Computed values

According to HSE06, a (100) film of Ag2 Au8 Sc1 (film thickness ~14 Å, plane indexed on the ordered lattice) has a calculated band gap of 0.00 eV.

At the TM level, a Cu1 S2 Sr1(001) slab (space group Cmcm, #63) (9.0 Å thin film) shows a calculated band gap of 0.89 eV.

At the HSE06 level, a (11-20) film of CaPtAl2 (about 9 Å thick (on the ordered crystal's own axes), with Mg for the outermost Al) shows a calculated band gap of 0.00 eV.

At the LDA level, the (001) surface of Ti4In2C (space group I41/amd) (19.1 Å film) shows a calculated band gap of 0.00 eV.

At the r2SCAN level, a F6 Ga1 Li1 Tl2(11-20) slab (space group P-3m1, #164) (8.8 Å thin film) shows a calculated band gap of 5.31 eV.

According to HSE06, a Mg1 S2 Te1 Zn2(100) slab (space group Imm2, #44) (8.0 Å thin film) has a calculated band gap of 2.64 eV.

At the PBEsol level, a (010) film of Cu5 Sb1 (ca. 8 Å thick) shows a calculated band gap of 0.00 eV.

At the HSE06 level, Cu1 K1 Te1 (space group P-6m2, #187) shows a calculated band gap of 1.49 eV.

At the rev-vdW-DF2 level, W4SeS2Te5 (space group Cm) shows a calculated band gap of 0.72 eV.

According to HSE06, a Ba2 Bi2 In2 P1(010) slab (space group C2/m, #12) (8.6 Å thin film) has a calculated band gap of 0.00 eV.

At the PBEsol level, Ge2Si5 (space group C2/m) shows a calculated band gap of 0.38 eV.

At the r2SCAN level, a B2 C2 Hf1 Sr1(11-20) slab (space group P-3m1, #164) (5.9 Å thin film) shows a calculated band gap of 0.00 eV.

According to HSE06, a Ca2 P1 Sb2 Sc2(100) slab (space group I4/mmm, #139) (7.2 Å thin film) has a calculated band gap of 0.00 eV.

According to HSEsol, the (100) surface of TiAg4 (space group I4/m) (6.4 Å film) has a calculated band gap of 0.00 eV.

According to BEEF-vdW, Al3 Ni1 Ta2 (space group R-3m, #166) has a calculated band gap of 0.00 eV.

At the HSE06+D3 level, a sheet of Ge1 S1 Se7 Sn3 (space group Cm, #8) (thickness 1 layer) shows a calculated band gap of 1.30 eV.

According to HSE12, an Au5 Mg1 Sr1(100) slab (space group I-4m2, #119) (7.1 Å thin film) has a calculated band gap of 0.00 eV.

According to HSE06, a Cr4 Ni1 V5(110) slab (space group P4/mmm, #123) (6.1 Å thin film) has a calculated band gap of 0.00 eV.

At the HSE06 level, a (110) film of SrCaSn (about 11 Å thick) shows a calculated band gap of 0.85 eV.

According to PBEsol+DMFT, a C2 Mn1 Y1(11-20) slab (space group P63/mmc, #194) (6.7 Å thin film) has a calculated band gap of 0.00 eV.

At the r2SCAN level, a Nb1 Si1 Ti1(10-10) slab (space group P-62m, #189) (5.9 Å thin film) shows a calculated band gap of 0.00 eV.

At the HSE06 level, a Cu1 Mn4 S8(001) slab (space group F-43m, #216) (4.6 Å thin film) (remark: not the ground state) shows a calculated band gap of 0.00 eV.

At the HSE06 level, a Hg2 I4 Rb2 Sn1(101) slab (space group I4/mmm, #139) (12.5 Å thin film) shows a calculated band gap of 0.96 eV.

At the r²SCAN-L level, Ga3 Rh1 Si2 Y3 (space group P-62m, #189) shows a calculated band gap of 0.00 eV.

According to HSE06, a (100) film of LaAuGaAl2 (about 9 Å thick ({100} on the underlying tetragonal axes)) has a calculated band gap of 0.00 eV.

At the HSE06+D3(BJ) level, a sheet of Hf2 S9 Se1 Sn3 (space group Cm, #8) (thickness 1 layer) shows a calculated band gap of 1.85 eV.

According to r2SCAN, a Co6 Fe1 Ni2(001) slab (space group Immm, #71) (10.5 Å thin film) has a calculated band gap of 0.00 eV.

According to RS-DDH, Cl3 Cr1 F3 La1 (space group Fmm2, #42) has a calculated band gap of 5.01 eV.

At the r2SCAN level, Al5 N4 P1 (space group Imm2, #44) shows a calculated band gap of 0.00 eV.

At the r2SCAN level, a (001) film of Mo2 Ta5 (approximately 14 Å thick, {310} in cubic notation, with hafnium replacing the outermost tantalum) shows a calculated band gap of 0.00 eV.

At the HSE06 level, a Ba1 Cu8 P4(100) slab (space group P-1, #2) (5.0 Å thin film) shows a calculated band gap of 0.00 eV.

At the N12-SX level, a sheet of ZrBrCl (space group R3m) (4 layers) shows a calculated band gap of 0.29 eV.